DFT results

[DFT (r2SCAN)] GaSiSb (P-3m1): calculated electronic band gap = 0.0 eV
[SCAN] NiZnSi (P42/mmc, No. 131): atomic volume = 14 Å³/atom
[DFT (PBEsol)] TaVFe4Ga2 (I4/mmm, No. 139): calculated electronic band gap = 0.0 eV
[PBEsol+SOC] K2TaSCl5 (I4mm, No. 107): calculated lowest direct band-gap energy E_dir = 2.046 eV